Crystal  Symmetry  Case  Functional  Result
KFeF₆  R3̄, rhombohedral  -  DD-r2SCANH  maximum local spin moment 3.211 μ_B
K₂NaUF₆  Fm3̄m, cubic  -  DFT (r2SCAN)  maximum local spin moment 2.740 μ_B
nickel indium sulfide  I4̄, tetragonal  -  v2-sregTM  maximum local spin moment 1.256 μ_B
K₂CuC₂O₆  Fdd2, orthorhombic  at a pressure of 3 GPa  hybrid DFT (HSE06)  maximum local spin moment 0.749 μ_B
C₁₀H₂₂MnN₄O₁₆P₄  P1̄, triclinic  at a pressure of 5 GPa  r2SCAN+rVV10  maximum local spin moment 4.343 μ_B
Ba2FePtO6  Fm-3m  +0.8% biaxial strain in the (110) plane  hybrid DFT (HSE06)  maximum local spin moment 4.126 μ_B
BaAl₂V₂O₈  P3̄, trigonal  -  PBEsol+SOC  maximum local spin moment 0.919 μ_B; maximum on-site orbital magnetic moment (absolute value) 0.027 μ_B
NiZrO₃  R3̄, rhombohedral  -  DFT-PBEsol  maximum local spin moment 1.517 μ_B